Simulation summary

Crystal  Space group  System  Functional  Remark  Result
Cd8S5Se3  No. 156  substitutional Cl on the S site (site 3 of 5), substitution level 1/15  SevenNet-0+D3(BJ) (machine-learned potential)  -  substitution energy E_sub -0.45 eV
TiHfS6  -  two-dimensional structure  rev-vdW-DF2  -  mixing energy relative to isostructural HfS3 and TiS3 sheets 10.32 meV per atom
(100) GaIn2P3 surface  No. 119  6.1 Å thick layer  WC  -  calculated minimum direct band gap 0.856 eV
InAl3Sb2As2  No. 25  neutral vacancy on the In sublattice, 32 atoms per supercell, pure elements as reference  GGA-PBEsol  -  defect formation energy 2.08 eV
LiCrS2  C2/m  neutral Cr vacancy, 32-atom cell, from the pure elements  AM05  doubtful: it includes the strain energy of another functional's geometry  defect formation energy 3.57 eV
(111) fluorite-type NiSi2 surface  -  9.4 Å thick layer  GGA-PBE  -  DOS within ~0.2 eV of E_F 0.364 states/eV per atom
Ga3AlAs4  No. 221  neutral Al-on-Ga antisite defect, 32 atoms per supercell, pure elements as reference  GGA-PBE  -  defect formation energy -0.35 eV
(11-20) AlInAsSb surface  No. 160  4.4 Å thick layer  GGA-PBE  -  calculated energy band gap 1.48 eV